Calculated properties

When CuNdLaO₄ (space group I4mm) is calculated with MACE-MPA-0 (machine-learned potential), the volume per atom is 14 A^3/atom.

When La4LuSc3O12 (space group P-1) is calculated with r²SCAN, the cell parameter a is 5.715 angstrom, the b-axis length is 5.866 angstrom, the c-axis length is 8.182 angstrom, the density is 6.401 g/cm^3, the average nearest-neighbor distance is 2.167 angstrom and the shortest La–X distance (X in the first shell) is 2.373 angstrom.

When ZnCdSSe (space group P3m1) (-0.75% biaxial strain in the (0001) plane) is calculated with GGA-PBEsol, the harmonic average of the effective mass of holes over crystal directions is 0.292 m0, the E_strained − E_unstrained is 1.065 meV per atom and the mean biaxial stress (tension positive) is -0.802 GPa.

When Cd₂BaCSe (space group P3m1) (-1% biaxial strain in the (0001) plane) is calculated with GGA-PBE, the cell parameter a is 4.233 angstrom, the c-axis length is 7.755 angstrom, the density is 6.252 g/cm^3, the average nearest-neighbor distance is 2.593 angstrom, the shortest Se–X distance (X in the first shell) is 2.822 angstrom and the first-shell Se bond distance (max.) is 2.822 angstrom.

We ran PBE+D3(BJ) on Se (space group P3₁21) (+2% biaxial strain in the (0001) plane) and found that its lowest optical phonon frequency at Γ (imaginary shown as negative) is 120.5 cm-1.

We ran GGA-PBEsol on AlCu (space group Pm3̄m) and found that its electronic DOS in a window of about ±0.2 eV centered on the Fermi energy is 0.323 states/eV per atom, its Fermi-surface average of v_F is 8.850 10⁵ m/s, its second-order elastic constant C11 is 120.7 GPa, its second-order elastic constant C12 is 130.2 GPa and its second-order elastic constant C44 is 52.40 GPa.

When Ta5NbC6 (space group Pmmm) (-3% biaxial strain in the (001) plane) is calculated with GGA-PBE, the volume per atom is 11 A^3/atom.

We ran PBE+D3(BJ) on BiCuPCl (space group P3m1) and found that its calculated lowest direct band-gap energy E_dir is 1.060 eV.

We ran LDA on VTaO₅ (space group Pm) and found that its density is 6.219 g/cm^3, its average nearest-neighbor distance is 1.819 angstrom, its cell parameter a is 3.736 angstrom, its b-axis length is 3.602 angstrom, its c-axis length is 6.251 angstrom and its angle β between the conventional lattice vectors a and c is 98.11 deg.

When Zr₃SnPb₂O₉ (space group P3̄m1) is calculated with r2SCAN+rVV10, the harmonic average of the effective mass of holes over crystal directions is 0.514 m0.

We ran GGA-PBEsol on BiAgEu (space group P6₃/mmc) (+1% biaxial strain in the (0001) plane) (remark: doubtful) and found that its electronic DOS in a window of about ±0.2 eV centered on the Fermi energy is 0.778 states/eV per atom and its spin polarisation in the vicinity of the Fermi level is 86.05 %.

We ran LDA on AlInYN₃ (space group I4mm) (at 7.5 GPa) and found that its volume per atom is 11 A^3/atom.